Calculated properties

formula, case, functional, remark, ΔEB(Ga 2p3/2) relative to the substrate line [eV], initial-state part of BE(Ga 2p3/2) − BE(substrate Ga 2p3/2) [eV], relaxation contribution to the Ga 2p3/2 chemical shift with respect to the substrate peak [eV]
bare GaN(10-10), "surface Ga atom (bonded to 3 N, and to O of the adsorbate; level with the adsorbate-free surface's top heavy atom; Ga-N 1.85 to 1.98 Å, Ga-adsorbate O 1.89 Å) beside reacted hexafluoroacetylacetone (enol) (split into C5HF6O2 (on Ga and N) and H (on N)), coverage 1.01 per nm²", r2SCAN ΔSCF on r2SCAN+rVV10 geometries, "its lab check passed, but had no case like this; other products may be lower", 0.03, -0.29, 0.32